Computed values

amorphous SiBCN with 8% H (modelled as Si28B24N54C8H10), reaction Si-C + CH3OH → Si-OCH3 + H-C of one molecule with one Si-C bond, at one 1.9 Å bond picked as typical, with the attacked Si bonded to 2 N and 2 C, and the leaving C to 2 B and 2 Si at angles of 95°, 115° and 130° to the bond | r²SCAN+rVV10 (remark: this method missed its lab check on reaction energies; the glass is a bond-switching model; other bonds change too; this glass's gap and easiest reactions may be those of defects; the attacked bond doesn't fully break) | reaction free energy (25 °C, 1 bar of each gas) 3.11 eV | reaction free energy (400 °C, 1 bar of each gas) 3.89 eV | reaction free energy (900 °C, 1 bar of each gas) 4.89 eV
BaTiO3/CaTiO3 superlattice (perovskite structure, (001) orientation), 1 and 1 cation planes in turn, stress-free, space group Pmm2, pseudocubic axes a ≤ b | PBEsol (remark: not checked against measurements; the cell is polar, so this may be a frozen ferroelectric's response; its symmetry isn't settled) | formal-charge ionic polarization 40.3 μC/cm2
polar orthorhombic (Pca21) Hf0.25Zr0.75O2 with Gd on 6.25% of the cation sites and compensating vacancies on 1.56% of the O sites, stress-free, one quasi-random Zr23Hf7Gd2O63 cell | r²SCAN+rVV10 (remark: not checked against measurements) | ⟨ε∞⟩ 4.92
the reactant complex of the gas-phase ligand exchange BBr(CH3)2 + Al(CH3)3 → B(CH3)3 + Al(CH3)2Br, singlet | PW6B95-D3(BJ)//ωB97X-D3(BJ) (remark: not checked against measurements) | H − H(separated reactants) at 298 K -31.8 kJ/mol
(Li, P) co-doped layered hexagonal GaN with 4.17% Li and 4.17% P on the cation sites, layers held flat, relaxed lattice parameters and positions (zero stress), one Ga44Li2P2N48 SQS, no configurational averaging | HSE06 on r²SCAN+rVV10 geometries (remark: not checked against measurements) | valence band offset relative to the wurtzite phase (anion-aligned) 0.35 eV | LUMO level relative to the wurtzite phase's LUMO, aligned at the anions -0.14 eV
As-vacancy defect near the interface of pseudomorphically strained In0.5Ga0.5As on InP(001), distance into In0.5Ga0.5As from interface 1: 6.6 Å, first coordination shell of 2 Ga and 2 In | HSE06 (remark: one site in one model; a metastable level; this method missed its lab check) | +3/+2 trap level above the In0.5Ga0.5As valence band edge 0.03 eV | trap level (+3/+2) below EC of In0.5Ga0.5As 0.48 eV | +3/+2 trap level above the InP valence band edge 0.50 eV | trap level (+3/+2) below EC of InP 0.82 eV
Ge(111):Br (1 Br per top Ge), etch step Br2(g) → Br (on a further Br) + Br (on the site's neighbour Br and a further Br), with none of the surface's bonds parted (the first reaction of Br2 near the Ge-Ge back bond of (*Ge)3GeBr), cell area 1.25 nm² | RPBE//r²SCAN+rVV10 (remark: r2SCAN+rVV10 missed its lab check on barriers; a lower path may exist; another bond may react more easily) | activation energy from the adsorbed state 2.35 eV | ΔE‡ measured from the separated reactants 2.40 eV | energy barrier for the reverse reaction 0.34 eV | overall forward barrier (maximum energy rise between any two states in reaction order) 2.40 eV
bare rhodium (111) substrate, band of the C-H stretch of CH2 bonded to C and two Rh (the lower in wavenumber of 2 such; one mode per cell) at the reacting site before the step Et* + H* → C2H6 (earlier: C2H6 dissociates at a bond to H), 1.0 nm² surface cell | rev-vdW-DF2 (remark: such values missed their lab check in r2SCAN+rVV10) | vibrational frequency in the harmonic approximation 2281 cm^-1